First-principles data

* wurtzite ZnO (P63mc), Li on Zn's site next to N on O's site, charge -1, spin 1/2, about C3v symmetry, nucleus: Zn with 1 N at 1.93 Å and 3 O at 1.98 to 2.02 Å, 1.93 Å from the atom with the most spin, mean of 3 alike: PBEsol on HSE06 geometries (remark: the isotropic part lacks core polarization) ⁶⁷Zn isotropic hyperfine interaction A_iso -23.7 MHz, Zn-67 anisotropic HFCC A_dip (A∥ = A_iso + 2A_dip) -3.32 MHz